Simulation summary

Crystal, System, Method, Remark, Charge state with the lowest formation energy at every Fermi level in the Si0.5Ge0.5 gap [e]
"Si dangling bond (backed by one Ge, one O and one Si) with Sb in place of the Si near the interface of SiO2 on Si0.5Ge0.5(001) strained to Si", "0.7 Å deep in Si0.5Ge0.5, measured from interface 2", HISS, one site in one model; shallow levels aren't counted, 0.00